Calculated properties

We ran r²SCAN+U+rVV10 on Co<sub>3</sub>O<sub>8</sub>Te [C2/m, #12] and found that its energy above hull is 141 meV/atom, its density is 5.67 g/cm³ and its formation energy with spin-orbit coupling is -0.994 eV/atom.
When P21/m V2O5(001) on R-3m TlBiS2(0001) is calculated with r²SCAN+rVV10 with HSE06 band edges (remark: this method missed its lab check), the conduction offset (film less substrate) is -0.15 eV.
We ran HSE06+SOC on Al<sub>4</sub>CdP<sub>4</sub>Se [R3m, #160] and found that its undoped Seebeck coefficient (a, 900 K) is -618 μV/K and its undoped Seebeck coefficient (c, 900 K) is -1173 μV/K.
When CaO<sub>5</sub>Se<sub>2</sub> [Pbcn, #60] (T = 300 K) is calculated with r²SCAN, the lattice thermal conductivity within one 100 nm grain (a) is 1.0 W/(m K) and the lattice thermal conductivity within one 100 nm grain (c) is 1.1 W/(m K).
We ran r²SCAN+rVV10 shifted to the HSE06 gap on C<sub>10</sub>H<sub>8</sub>N<sub>4</sub>I<sub>4</sub> [P-1, #2] and found that its direct absorption at 589 nm is 4.2 per μm.
We ran r²SCAN+rVV10 on AgBi<sub>3</sub>Sr<sub>3</sub> [C2/m, #12] and found that its states at Fermi level with spin-orbit coupling is 0.19 per eV per atom.
When the 197Au Mössbauer spectrum of ScZrAu2 [P4/mmm] is calculated with r²SCAN, the quadrupole splitting (Au) is 0.66 mm/s, the field gradient Vzz (Au) is 5.76 ×10²¹ V/m² and the field gradient's asymmetry (Au) is 0.68.
We ran r²SCAN on AgScY [I4mm, #107] and found that its electrons outside the atoms per formula unit is 0.20.